tetragonal ZrRu2Si2 (I4/mmm) | r2SCAN | lattice constant a 4.078 Å | lattice constant c 9.329 Å | density 7.482 g/cm³ | mean distance to the nearest neighbour 2.492 Å | shortest distance between two atoms 2.340 Å
BaAg3In4 (P4/mmm), Rb substituting for Ba, 1 in 4 | optPBE-vdW | density of states within about 0.4 eV of the Fermi level 0.451 states/eV per atom
monoclinic Pb4Sn3Se7 (C2/m), In at the Pb position (In_Pb) (site 2 of 2), 1 in 12 | r2SCAN | lattice constant a 7.464 Å | lattice constant b 4.317 Å | lattice constant c 24.71 Å | change in volume per atom -0.792 %
MgHg2Zn2Te5 (I-4m2), (100) surface, 6.7 Å film | PBEsol | surface energy 0.3 J/m2
tetragonal IrPtSn4 (101) surface (P4/mmm), 3.7 Å film | r2SCAN+rVV10 | work function 4.2 eV
monoclinic Au2Ag3In2 (C2/m), Pd at the Ag position (Pd_Ag) (next to 5 Ag, 4 Au and 3 In), 1 in 12 | HSE06 (remark: doubtful: it includes the strain energy of another functional's geometry) | substitution energy -0.8 eV
Mg5Sc6Al (Cmmm), neutral H interstitial, 36-atom cell, from the pure elements | r2SCAN | defect formation energy -0.5 eV
tetragonal TiV5Mn4 (P4/mmm) | r2SCAN | volume 12 Å³/atom
orthorhombic CaAg2GeS4 (I222) | HSE06 | volume 22 Å³/atom
NbVMoSi (Ama2) | optB88-vdW (remark: doubtful: it includes the strain energy of another functional's geometry) | energy of mixing from V2MoSi and Nb2MoSi in the P42/mmc structure 9.434 meV/atom
Ba2FeTaO6 (P4/mmm), neutral O vacancy (next to 1 Fe and 1 Ta), 30-atom cell | r2SCAN (remark: not the ground state) | mean outward shift of the defect site's first shell of neighbours -0.002 Å | largest shift of a host atom 0.152 Å
Sn6GeO8 (P63mc) | r2SCAN | lattice constant a 7.451 Å | lattice constant c 12.07 Å